DFT results

compound, symmetry, functional, remark, excess enthalpy over a mechanical mixture of Cmmm TiF2Cl2 and Cmmm TiF2Br2 [meV atom⁻¹]
Ti3F6Br2Cl4, C2/m, r²SCAN+D3(BJ)-ATM, doubtful: the cell and its end members may not have kept one structure, -0.021
Ti3F6Br4Cl2, C2/m, r²SCAN+D3(BJ)-ATM, doubtful: the cell and its end members may not have kept one structure, 0.047